NbSiP in P4/nmm, +4.5% shear strain between [001] and [110]
functional: PBEsol+DMFT
maximum dynamically screened moment of a d shell in the paramagnetic state: 0.000 μB
max. instantaneous d moment: 1.698 μB
quasiparticle mass renormalization: 1.048